{"formula": "adsorbed Al(CH3)2Cl on Al-terminated Al3Ti(110) carrying 15.0 pre-adsorbed F per nm²", "case": "1.4 nm² cell", "xc": "rev-vdW-DF2", "remark": "this method missed its lab check on clean surfaces; the surface itself rearranges; the layer rearranges into a higher form than its reference, and a lower one may exist; the layer has a lower arrangement that the search missed; may include a further rebuilding of the surface", "E_ads (negative if bound) [eV]": -1.06}
{"formula": "CH3CHCH2 adsorbate on the Si-terminated (011) surface of IrSi (axis setting b < a < c) precovered with 15.3 Si atoms per nm²", "case": "1.57 nm² cell", "xc": "RPBE//rev-vdW-DF2", "remark": "the same calculation in rev-vdW-DF2 missed its lab check on clean surfaces; the surface itself rearranges; the layer is metastable", "E_ads (negative if bound) [eV]": -1.02, "adsorption energy difference from the bare surface (positive if weaker) [eV]": -0.77}
{"formula": "adsorbed ZrCl4 on a bare β-Si3N4 (10-10) surface", "case": "coverage 0.76 per nm², intact", "xc": "rev-vdW-DF2//r2SCAN+rVV10", "remark": "not checked against measurements; the gap nearly closes, so it's sensitive to the cell and method; at best metastable, as a reacted form is lower in r2SCAN+rVV10", "adsorption energy E_ads (negative = exothermic) [eV]": -0.71}
{"formula": "Rh(hfac)(CO)2 adsorbed on Rh(111) precovered with 4.5 C2H5 per nm²", "case": "1.57 nm² cell, hfac: hexafluoroacetylacetonate", "xc": "rev-vdW-DF2", "remark": "this method missed its lab check on clean surfaces", "E_ads (negative if bound) [eV]": -2.30, "adsorption energy difference from the bare surface (positive if weaker) [eV]": 1.08}
{"formula": "Ru(Me-amd)2(CO)2 adsorbed on Ru(0001) precovered with 13.2 Al per nm²", "case": "1.59 nm² cell, Me-amd: N,N'-dimethylacetamidinate", "xc": "RPBE//rev-vdW-DF2", "remark": "the same calculation in rev-vdW-DF2 missed its lab check on clean surfaces; the search may have missed a lower arrangement of the layer", "E_ads (negative if bound) [eV]": 0.37}
{"formula": "Ru/Si-terminated CsCl-type RuSi(110) precovered with 14.4 Si per nm², with PF3 adsorbed", "case": "0.97 nm² cell", "xc": "rev-vdW-DF2", "remark": "this method missed its lab check on clean surfaces; an adsorbed state may be short-lived", "E_ads (negative if bound) [eV]": -0.24}
{"formula": "Mo(PF3)6 adsorbed on Si-terminated tetragonal MoSi2(112) precovered with 1.8 PF3 per nm²", "case": "1.65 nm² cell", "xc": "RPBE//rev-vdW-DF2", "remark": "the same calculation in rev-vdW-DF2 missed its lab check on clean surfaces; the layer rearranges into a lower form than its reference", "E_ads (negative if bound) [eV]": 0.42, "adsorption energy difference from the bare surface (positive if weaker) [eV]": 0.08}
{"formula": "SF6 adsorbed on α-cristobalite SiO2(101) with 4.9 F per nm²", "case": "coverage 0.61 per nm², intact", "xc": "RPBE-D3//r2SCAN+rVV10", "remark": "not checked against measurements", "adsorption energy E_ads (negative = exothermic) [eV]": -0.18}
{"formula": "aniline adsorbed on GaAs(110), with one OH on each top Ga and one H on each top As", "case": "coverage 0.74 per nm², intact", "xc": "rev-vdW-DF2//r2SCAN+rVV10", "remark": "not checked against measurements; the clean slab may have lower forms; a bond of the surface opens", "adsorption energy E_ads (negative = exothermic) [eV]": -0.72}
{"formula": "EtOH adsorbed on hydroxylated tetragonal SrTiO3(001), SrO-ended, with 3.3 OH that bridge two Sr and 3.3 lattice OH per nm²", "case": "coverage 0.83 per nm², intact", "xc": "RPBE-D3//r2SCAN+rVV10", "remark": "not checked against measurements; the real surface's reconstruction is left out; the surface is metastable, as it has a lower form; at best metastable, as a reacted form is lower in r2SCAN+rVV10", "adsorption energy E_ads (negative = exothermic) [eV]": -0.98}
{"formula": "Al(N(CH3)2)F2* on Al/Ru-terminated RuAl(110)", "xc": "rev-vdW-DF2", "remark": "this method missed its lab check", "E_ads (negative if bound) [eV]": -2.32, "E_form (ref. Al(s), CH4(g), NH3(g), HF(g), H2(g)) [eV]": -3.31}
{"formula": "adsorbed Br atom on the Si-terminated (10-12) surface of NbSi2 carrying 15.6 preadsorbed Si per nm²", "case": "1.53 nm² cell", "xc": "r2SCAN+rVV10//rev-vdW-DF2", "remark": "the same calculation in rev-vdW-DF2 missed its lab check on clean surfaces; the surface itself rearranges; the layer rearranges into a lower form than its reference; an adsorbed state may be short-lived; the layer has a lower arrangement that the search missed; the layer is metastable", "E_ads (negative if bound) [eV]": -3.41, "adsorption energy difference from the bare surface (positive if weaker) [eV]": -0.04}